DFT results

PBEsol run on CaGaGeH [P3m1], +2% biaxial strain in the (0001) plane finished: lowest zone-centre optic mode frequency (negative when imaginary) = 138.6 cm⁻¹